Simulation summary

Calculations on an O atom (neighbours Ga at 1.84 Å (which has 4 O), Zn at 1.94 Å (4 O), In at 2.08 Å (5 O); 3.29 Å from the defect) at an O vacancy (charge 0; the missing O was bonded to 1 In, 1 Ga and 1 Zn; nearest metals Zn at 1.6 Å, Ga at 1.8 Å, In at 2.5 Å, Zn at 2.6 Å and In at 3.1 Å) in low-density non-crystalline InGaZnO4 (mass density 5.24 g/cm³) with r2SCAN ΔSCF (remark: not checked against measurements; a learned potential made the glass) yield an oxygen 1s core-level binding energy minus its mean value in the film without defects of -0.11 eV.